| Compound | Symmetry | Case | Method | Mean outward shift of the defect site's first shell of neighbours [Å] | Largest shift of a host atom [Å] |
|---|---|---|---|---|---|
| Hf₂TiNbN₄ | No. 119 | V_N× center (next to 3 Hf, 1 Nb and 2 Ti), 32-atom supercell | DFT (r2SCAN) | 0.004 | 0.058 |
| TaSiC₂ | No. 115 | V_Si× center, 32-atom supercell | DFT (r2SCAN) | 0.215 | 0.221 |
| Ca₂Pt₄AgGa₃ | No. 115 | V_Pt× center (site 1 of 3), 30-atom supercell | DFT (r2SCAN) | -0.137 | 0.141 |
| ordered Ba₀.₅Ca₀.₅Mg₀.₅Zn₀.₅ | No. 216 | V_Zn× center, 32-atom supercell | DFT (r2SCAN) | 0.059 | 0.110 |
| Sc₄Pt₂AgZn | No. 166 | V_Zn× center, 32-atom supercell | DFT (r2SCAN) | -0.062 | 0.074 |
| ordered Ga₀.₂₅Al₀.₇₅P₀.₂₅As₀.₇₅ | No. 38 | As_P× center, 64-atom supercell | DFT (r2SCAN) | 0.062 | 0.065 |
| ordered In₀.₂Al₀.₈P₀.₄As₀.₆ | No. 8 | V_P× center (next to 2 Al and 2 In), 30-atom supercell | DFT (r2SCAN) | -0.193 | 0.429 |
| Hf₄CuZn₃ | No. 123 | Hf_Cu× center, 32-atom supercell | DFT (r2SCAN) | 0.063 | 0.121 |
| Rh₃Cu | No. 139 | V_Rh× center (site 1 of 2), 32-atom supercell | DFT (r2SCAN) | -0.036 | 0.056 |
| K₂NaCrF₆ | No. 225 | V_K× center, 30-atom supercell | DFT (r2SCAN) | 0.070 | 0.114 |
| La₂PdCu₃ | No. 69 | V_La× center (next to 8 Cu and 4 Pd), 36-atom supercell | DFT (r2SCAN) | -0.013 | 0.066 |
| Fe₂Co₃Pd₃ | No. 115 | V_Co× center (next to 2 Co, 4 Fe and 6 Pd), 32-atom supercell | DFT (r2SCAN) | -0.017 | 0.061 |
| ordered GaP₀.₇₅Sb₀.₂₅ | No. 160 | Ga_P× center (site 2 of 3), 32-atom supercell | DFT (r2SCAN) | 0.025 | 0.041 |
| MgIn12Sn3 | P4/mmm | neutral Sn vacancy (site 1 of 2), 32-atom cell | DFT-PBEsol | -0.080 | 0.179 |
| Mg₆LaCu₂ | No. 123 | Mg_La× center, 72-atom supercell | DFT (r2SCAN) | -0.033 | 0.058 |
| Cu₇Zn₂ | No. 189 | Zn_Cu× center (13-fold site), 27-atom supercell | DFT (r2SCAN) | 0.012 | 0.036 |
| Ta2Nb4C3 | Cm | neutral Ta vacancy (site 2 of 2), 27-atom cell | DFT (r2SCAN) | 0.100 | 0.106 |
| Ti₃AgAl₄ | No. 10 | V_Al× center (next to 2 Ag, 4 Al and 6 Ti), 32-atom supercell | DFT (r2SCAN) | -0.018 | 0.115 |
| YFe₂BSi | No. 107 | V_B× center, 25-atom supercell | DFT (r2SCAN) | 0.058 | 0.176 |
| Ta₂MoVS₈ | No. 25 | Va_S× center (next to 1 Mo and 2 Ta), 24-atom supercell | r²SCAN+D3(BJ) | 0.039 | 0.110 |
| CsInBr₂ | No. 15 | V_In× center, 32-atom supercell | DFT (r2SCAN) | 0.787 | 1.547 |
| Mg₅Ni₃O₈ | No. 166 | V_O× center (next to 4 Mg and 2 Ni), 32-atom supercell | DFT (r2SCAN) | -0.002 | 0.147 |
| MgCuSb | No. 36 | Mg_Sb× center, 24-atom supercell | DFT (r2SCAN) | -0.025 | 0.098 |
| Pb₃Sn₂S₃Se₂ | No. 8 | V_Se× center (next to 6 Pb), 30-atom supercell | DFT (r2SCAN) | -0.199 | 0.465 |